Calculated properties

formula & system & functional & remark & core-level In 3d binding-energy shift (relative to its element's mean in the defect-free film, mean over 4 sites where that is In) [eV] & core-level In 3d binding-energy shift (relative to its element's mean in the defect-free film, lowest of 4 sites where that is In) [eV] & core-level In 3d binding-energy shift (relative to its element's mean in the defect-free film, highest of 4 sites where that is In) [eV] \\
\hline
low-density amorphous InGaZnO$_4$ (5.24 g/cm³) & nearest metal to an H on metal at an O vacancy holding one H (charge +1) & HSE06 ΔSCF on r²SCAN geometries & not checked against measurements; a learned potential made the glass; without the cell's charged background, about 0.2 eV higher per unit of positive charge; some sites include a lasting rearrangement of the glass & 0.13 & -0.07 & 0.41 \\